First-principles data

compound  space group  system  method  remark  result  measured
Zr2TiSe6  P-31m  sheet, 1 layer  LDA  -  ionization energy 5.6 eV  -
AgCNS  Pnnm  Se substituting for N, 1 in 8  HSE06  -  lattice constant a 7.376 Å; lattice constant b 11.75 Å; lattice constant c 4.224 Å; mean distance from the doped site to its nearest neighbour 1.753 Å; change in volume per atom 3.866 %  -
TiCrN  #129  (100) surface plane, 7.3 Å thick  LDA  -  density of states within about 0.2 eV of the Fermi level 0.890 states/eV per atom; largest spin moment on one atom 0.000 μB  -
polar orthorhombic zirconium oxide  -  (110) surface plane, 7.3 Å thick  PBEsol  -  electron affinity 2.2 eV  ZrO2 (phase not stated): electron affinity 2.07 eV
SrCo2GeP  #107  neutral interstitial Co, calculated in a cell of 25 atoms  r²SCAN  -  largest shift of a host atom 0.529 Å  -
AgCdGaTe3  Cm  -  HSE06  -  shortest distance between two atoms 2.584 Å  -
CaAu7  Fm-3m  neutral Ca-on-Au antisite (next to 12 Au), 32-atom cell, Ca-rich  optB88-vdW  doubtful: it includes the strain energy of another functional's geometry  formation energy -2.6 eV  -
TaTiCoRu5  #6  -  PBEsol  -  volume 14 Å³/atom  -